DFT results

a-Si3N4 surface bearing 4.3 NH2 groups and 4.3 NH groups per nm², reaction N-H* + MoO2Cl2 → N-MoO2Cl* + HCl at a full inhibitor layer of benzoic acid (bound by PhCOOH + NH2* → C7H5O2* + NH3; 4.3 per nm²), less one molecule per cell,, cell footprint 1.16 nm², gas pressure set to 10 Pa by transition-state theory on rev-vdW-DF2//r2SCAN+rVV10 (remark: not checked against measurements; an unconfirmed saddle; its edge-sharing tetrahedra may be unusually reactive; one patch of a glass that a learned potential made; the slab has a lower form; with estimated vibrations) → log₁₀ of the net reaction rate per surface site (s⁻¹) at 250 °C, side reactions ignored -6.7, log₁₀ of the net reaction rate per surface site (s⁻¹) at 400 °C, side reactions ignored -5.4, log₁₀ of the net reaction rate per surface site (s⁻¹) at 550 °C, side reactions ignored -4.5
amorphous SiO2 with 4.1 OH per nm², reaction ethanedithiol → C2H5S2* + H* (by S-H scission, opening one of the surface's Si-O bonds; ethanedithiol = 1,2-ethanedithiol), 1.45 nm² cell, gas at 10 Pa by transition-state theory on HSE06-D3(BJ)//r2SCAN+rVV10 (remark: r2SCAN+rVV10 missed its lab check on sticking probabilities; one patch of a glass that a learned potential made; the product can fall back, so it assumes a further step that takes 1 s; the slab has a lower form) → log₁₀ of the net reaction rate per surface site (s⁻¹) at 150 °C, side reactions ignored -7.5, log₁₀ of the net reaction rate per surface site (s⁻¹) at 250 °C, side reactions ignored -8.7, log₁₀ of the net reaction rate per surface site (s⁻¹) at 350 °C, side reactions ignored -9.5, log₁₀ of the net reaction rate per surface site (s⁻¹) at 450 °C, side reactions ignored -10.0
bare (0001) face of ruthenium, reaction Ti(NMe2)4 → Ti(NMe2)3* + NMe2* (Ti(NMe2)4 = tetrakis(dimethylamido)titanium) at a full inhibitor layer of acetic acid (bound by AcOH → C2H3O2* + ½ H2; 7.6 per nm²), cell footprint 1.57 nm², gas pressure set to 10 Pa by transition-state theory on r2SCAN+rVV10 (remark: not checked against measurements; from a constrained structure, not a true saddle; the final products' energy is unknown; the inhibitors move aside, over an unknown barrier; with estimated vibrations) → log₁₀ of the net reaction rate per surface site (s⁻¹) at 150 °C, side reactions ignored -75.6, log₁₀ of the net reaction rate per surface site (s⁻¹) at 250 °C, side reactions ignored -62.5, log₁₀ of the net reaction rate per surface site (s⁻¹) at 350 °C, side reactions ignored -53.5
bare (110) face of tungsten, reaction MoCp2H2 → C10H11Mo* + H* (by C-H scission; MoCp2H2 = bis(cyclopentadienyl)dihydridomolybdenum) at a full inhibitor layer of acetic acid (bound by AcOH → C2H3O2* + ½ H2; 7.4 per nm²), less one molecule per cell,, cell footprint 1.48 nm², gas pressure set to 10 Pa by transition-state theory on r2SCAN+rVV10 (remark: not checked against measurements; a higher saddle may lie on the way; a product has no bond to the surface, and might desorb; with estimated vibrations) → log₁₀ of the net reaction rate per surface site (s⁻¹) at 150 °C, side reactions ignored -34.3, log₁₀ of the net reaction rate per surface site (s⁻¹) at 250 °C, side reactions ignored -27.9, log₁₀ of the net reaction rate per surface site (s⁻¹) at 350 °C, side reactions ignored -23.6
amorphous HfO2 with 6.7 OH per nm², reaction O-H* + Hf(MeCp)2Me2 → O-Hf(MeCp)2Me* + CH4 (Hf(MeCp)2Me2 = dimethylbis(methylcyclopentadienyl)hafnium) at a full inhibitor layer of (dimethylamino)trimethylsilane (bound by SiMe3(NMe2) + H* → SiC3H9* + C2H7N; 2.5 per nm²), 1.19 nm² cell, gas at 10 Pa by transition-state theory on rev-vdW-DF2//r2SCAN+rVV10 (remark: not checked against measurements; a surface atom is drawn up, over an unknown barrier; an unconfirmed saddle; one patch of a glass that a learned potential made; with estimated vibrations) → log₁₀ of the net reaction rate per surface site (s⁻¹) at 150 °C, side reactions ignored -23.5, log₁₀ of the net reaction rate per surface site (s⁻¹) at 250 °C, side reactions ignored -19.7, log₁₀ of the net reaction rate per surface site (s⁻¹) at 350 °C, side reactions ignored -17.0
amorphous Al2O3 surface bearing 7.2 OH groups per nm², reaction O-H* + MoO2Cl2 → O-MoO2Cl* + HCl at a full inhibitor layer of hexafluoroacetylacetone (enol) (bound by Hhfac + OH* → C5HO2F6* + H2O; 2.7 per nm²), less one molecule per cell,, cell footprint 1.11 nm², gas pressure set to 10 Pa by transition-state theory on HSE06-D3(BJ)//r2SCAN+rVV10 (remark: not checked against measurements; one patch of a glass that a learned potential made; the slab has a lower form; with estimated vibrations) → log₁₀ of the net reaction rate per surface site (s⁻¹) at 250 °C, side reactions ignored -2.9, log₁₀ of the net reaction rate per surface site (s⁻¹) at 400 °C, side reactions ignored -2.8, log₁₀ of the net reaction rate per surface site (s⁻¹) at 550 °C, side reactions ignored -2.7